TS for inward diffusion of O at Rh(111), most weakly bound O adatom at a coverage of 10.6 atoms/nm² (6 per cell), the rest remaining adsorbed, between its most stable surface site and its most stable subsurface site within 2.15 Å of the surface / rev-vdW-DF2 (remark: the saddle leads to a state with a displaced host atom) / height h of O above the top atoms of the bare surface 0.46 Å / O–Rh NN distance 1.93 Å / minimum separation between this O and the remaining O adatoms 2.59 Å / Bader effective charge of O -0.77 e
O in place of one Si atom 6.1 Å below the Si-terminated CoSi2(111) surface, O relaxes off the site / rev-vdW-DF2 (remark: in this small cell a structure with slid planes lies lower) / height h of O above the top atoms of the bare surface -5.42 Å / off-site displacement of O 1.06 Å / O–Si NN distance 1.68 Å / O–Co NN distance 1.97 Å / Bader effective charge of O -1.33 e / maximum atomic displacement d$_{max}$ in the host 0.19 Å
O_Rh in RhAl(110) (Al/Rh-terminated, site depth 4.3 Å), optimized geometry has O off its nominal site / rev-vdW-DF2 (remark: run without spin, though it may be magnetic) / height h of O above the top atoms of the bare surface -5.11 Å / off-site displacement of O 1.09 Å / O–Al NN distance 2.02 Å / O–Rh NN distance 2.12 Å / Bader effective charge of O -1.61 e / maximum atomic displacement d$_{max}$ in the host 0.23 Å
TS for inward diffusion of O at Ir(111), the most weakly bound atom of an adsorbed layer of 10.3 O atoms/nm² (6 per cell), with the others left on the surface, between its most stable site up to 2.15 Å deep and that 2.15 to 4.3 Å deep / rev-vdW-DF2 / height h of O above the top atoms of the bare surface -3.18 Å / O–Ir NN distance 1.89 Å / minimum separation between this O and the remaining O adatoms 5.00 Å / Bader effective charge of O -0.83 e
single O_Al defect in the first atomic layer of RuAl(110) (Al/Ru termination), optimized geometry has O off its nominal site / rev-vdW-DF2 (remark: metastable, as the impurity lies lower away from the site) / height h of O above the top atoms of the bare surface 1.22 Å / off-site displacement of O 2.14 Å / O–Ru NN distance 1.87 Å / Bader effective charge of O -0.78 e / maximum atomic displacement d$_{max}$ in the host 0.25 Å
N-terminated ε-TaN(10$\bar{1}$1) with one Ta atom 3.7 Å below the surface replaced by O, optimized geometry has O off its nominal site / rev-vdW-DF2 (remark: metastable, as a structure with a displaced host atom lies over 1 eV lower) / height h of O above the top atoms of the bare surface -4.47 Å / off-site displacement of O 1.92 Å / O–Ta NN distance 1.98 Å / O–N NN distance 2.39 Å / Bader effective charge of O -1.10 e / maximum atomic displacement d$_{max}$ in the host 0.28 Å
Si-terminated C54-TiSi$_2$(111) with one Ti atom 1.0 Å below the surface replaced by O, lattice parameters a < b < c, O moves off the lattice site on relaxation / rev-vdW-DF2 (remark: the clean surface is partly reconstructed) / height h of O above the top atoms of the bare surface 0.01 Å / off-site displacement of O 2.15 Å / O–Si NN distance 1.74 Å / Bader effective charge of O -1.58 e / maximum atomic displacement d$_{max}$ in the host 0.39 Å
interstitial oxygen just below the silicon-terminated (011) surface of IrSi, axes b < a < c, 1.3 O atoms/nm², most stable site up to 2.15 Å deep / rev-vdW-DF2 / height h of O above the top atoms of the bare surface -2.25 Å / O–Si NN distance 1.71 Å / O–Ir NN distance 2.05 Å / Bader effective charge of O -1.49 e